| Crystal | Symmetry | System | Theory | Remark | Result |
|---|---|---|---|---|---|
| Nb$_4$W$_2$C$_5$ | C2 | Se dopant on a C site (Se$_{\mathrm{C}}$) (site 4 of 5), 1 in 15 | HSE | doubtful: it includes the strain energy of another functional's geometry | substitutional energy 3.27 eV |
| HfTa$_2$Nb$_2$ | R$\bar{3}$m | - | GGA-PBEsol | without LO-TO splitting | ω$_{max}$(Γ) 173 cm⁻¹ |
| RbBS$_2$ | - | (11$\bar{2}$0) slab, about 8 Å thick, with Cs for the outermost Rb | GGA-PBEsol | - | theoretical E$_g$ 2.60 eV |
| SnGe$_3$O$_8$ | C2/m | neutral O monovacancy (V$_{\mathrm{O}}$) (site 2 of 3), 36-atom cell, from the pure elements | GGA-PBEsol | - | energy of formation 3.80 eV |